hydroxylated monoclinic HfO2(-111), with 2.3 terminal OH and 2.3 bridging OH per nm², band of the wag of CH2 bonded to C and Ga (mixed with the rock of CH3 bonded to C; 2 modes per cell) at the reacting site after the step O-H* + GaEt3 → O-GaEt2* + C2H6, 1.3 nm² cell; r2SCAN+rVV10 (remark: not checked against measurements; the product may have lower forms); infrared intensity per cell for polarization perpendicular to the surface: 0.4 km/mol
otherwise H-covered Si(110), band of the bend of SiH bonded to Ge (mixed with the bend of SiH bonded to three Si; one mode per cell) at the reacting site after the step SiH3* → SiH* + H2(g) (at two bonded surface atoms (Ge-SiH3 and Ge-H)), 1.3 nm² cell; r2SCAN+rVV10 (remark: not checked against measurements; the product may have lower forms); infrared intensity per cell for polarization perpendicular to the surface: 3.0 km/mol
a-SiO₂ surface at a coverage of 4.1 OH/nm², band of the bend of OH bonded to Si (mixed with the Si-O stretch of OH bonded to Si; motion of the slab's own bonds; the 2nd highest in wavenumber of 3 such; one mode per cell) at the reacting site before the step O-H* + O-Si(nPr)Cl2* → (O)2Si(nPr)Cl* + HCl (earlier: Si(nPr)Cl3 binds at O-H and loses Cl as HCl), simulation cell of 1.5 nm²; rev-vdW-DF2 (remark: not checked against measurements; one small patch, and a learned potential made the glass); infrared intensity per cell for polarization perpendicular to the surface: 0.0 km/mol
surface-hydroxylated α-Al₂O₃(0001) with bridge-bonded OH at an areal density of 15.3 nm⁻², band of the bend of OH bonded to two Al and Ti (the 2nd highest in wavenumber of 4 such; one mode per cell) at the reacting site after the step O-SiMe3* + TiCl4 → O-TiCl3* + SiMe3Cl (earlier: SiMe3(NMe2) binds at O-H and loses NMe2 as HNMe2), simulation cell of 1.4 nm²; PBEsol (remark: not checked against measurements; the product may have lower forms; rough, from few k-points); sum of the two in-plane components of the infrared intensity per cell: 140 km/mol
fluorinated monoclinic ZrO2(-111), with 18.0 F per nm², band of the antisymmetric Zr-F stretch of F bonded to three Zr (mixed with the Zr-F stretch of F bonded to two Zr; one mode per cell), simulation cell of 1.3 nm²; r2SCAN+rVV10 (remark: not checked against measurements); infrared intensity per cell for polarization perpendicular to the surface: 4.8 km/mol
β-Si₃N₄(0001) (NH₂: 6.0 nm⁻², NH: 6.0 nm⁻²), band of the Si-N stretch of NH2 bonded to Si (mixed with the motion of the slab's own bonds; the lower in wavenumber of 2 such; one mode per cell) at the reacting site after the step Ru(chd)(CO)3 → Ru(chd)(CO)2* + CO (chd = 1,3-cyclohexadiene), simulation cell of 1.5 nm²; rev-vdW-DF2 (remark: not checked against measurements; the product may have lower forms); infrared intensity per cell for polarization perpendicular to the surface: 18 km/mol
bare Mo(110) surface, band of the C-N stretch of NH bonded to C and two Mo (mixed with the bend of CH bonded to two C and two Mo; one mode per cell) at the reacting site after the step aniline → NHPh* + H* (aniline dissociates at a bond to H), simulation cell of 1.1 nm²; r2SCAN+rVV10 (remark: not checked against measurements; the product may have lower forms); infrared intensity per cell for polarization perpendicular to the surface: 0.3 km/mol
Ge(100)-(2×1), with one OH and one H on each dimer, and every OH on the same side of the row, band of the C-C stretch of CH3 bonded to C (mixed with the N-C stretch of CH3 bonded to N; the highest in wavenumber of 3 such; one mode per cell) at the reacting site after the step O-H* + Hf(NEtMe)4 → O-Hf(NEtMe)3* + HNEtMe, 1.3 nm² cell; rev-vdW-DF2 (remark: not checked against measurements; the product may have lower forms); infrared intensity per cell for polarization perpendicular to the surface: 2.0 km/mol
bare Ir(111) surface, band of the C-H stretch of CH3 bonded to N (the lower in wavenumber of 2 such; 3 modes per cell) at the reacting site after the step Hf(NMe2)4 → Hf(NMe2)3* + NMe2*, simulation cell of 1.0 nm²; r2SCAN+rVV10 (remark: not checked against measurements; the product may have lower forms); infrared intensity per cell for polarization perpendicular to the surface: 0.5 km/mol
amorphous InGaZnO4 with 6.9 OH per nm², band of the bend of OH bonded to Ga and In (the higher in wavenumber of 2 such; one mode per cell) at the reacting site after the step O-H* + O-MoO2Cl* → (O)2MoO2* + HCl (earlier: MoO2Cl2 binds at O-H and loses Cl as HCl), 1.2 nm² cell; PBEsol (remark: not checked against measurements; one small patch, and a learned potential made the glass; the product may have lower forms); infrared intensity per cell for polarization perpendicular to the surface: 1.3 km/mol
dimerized 2×1 (100) surface of Si₀.₅Ge₀.₅ with one hydrogen atom chemisorbed on each dimer atom, band of the bend of GeH bonded to Ge and two Si (2 modes per cell) at the reacting site before the step Si-H* + HfCl4 → Si-HfCl3* + HCl, simulation cell of 1.2 nm²; PBEsol (remark: not checked against measurements; one random arrangement of the alloy); infrared intensity per cell for polarization perpendicular to the surface: 0.2 km/mol
clean bixbyite In₂O₃(111), band of the symmetric Mo-O stretch of O bonded to In and Mo (one mode per cell) at the reacting site after the step MoO2Cl2 → MoO2Cl* + Cl*, simulation cell of 1.8 nm²; PBEsol (remark: not checked against measurements; other bonds also changed, which the equation doesn't show; the product may have lower forms; rough, from few k-points); sum of the two in-plane components of the infrared intensity per cell: 3.8 km/mol
saturated AlN(101̄0) with one Al–NH₂ bond per topmost Al and one N–H bond per topmost N, band of the wag of NH2 bonded to Al (the lower in wavenumber of 2 such; 2 modes per cell) at the reacting site before the step N-H* + N-Hf(NH2)3* → (N)2Hf(NH2)2* + NH3 (earlier: HfCl4 binds at N-H and loses Cl as HCl, then NH3 replaces the grafted group's Cl with NH2, releasing HCl (three times)), simulation cell of 0.9 nm²; PBEsol (remark: not checked against measurements; another conformer than in r2SCAN+rVV10; rough, from few k-points); sum of the two in-plane components of the infrared intensity per cell: 360 km/mol
W(110)-(2×1)-O surface, 0.5 ML O in threefold hollows, band of the antisymmetric C-H stretch of CH3 bonded to N (3 modes per cell) at the reacting site after the step SiMe3(NMe2) → SiMe3* + NMe2*, simulation cell of 1.1 nm²; PBEsol (remark: not checked against measurements; the product may have lower forms); infrared intensity per cell for polarization perpendicular to the surface: 6.2 km/mol
bare Ru(0001), band of the antisymmetric C-H stretch of CH3 bonded to two Ru (one mode per cell) at the reacting site after the step AlMe3 → AlMe2* + Me*, 1.0 nm² cell; rev-vdW-DF2 (remark: not checked against measurements; the product may have lower forms); infrared intensity per cell for polarization perpendicular to the surface: 0.1 km/mol
bare Rh(111) surface, band of the bend of CH bonded to two C and Rh (the 5th highest in wavenumber of 6 such; 2 modes per cell) at the reacting site before the step C5H5* + H* → CpH (earlier: CpH dissociates at a bond to H), simulation cell of 1.0 nm²; rev-vdW-DF2 (remark: not checked against measurements); infrared intensity per cell for polarization perpendicular to the surface: 0.1 km/mol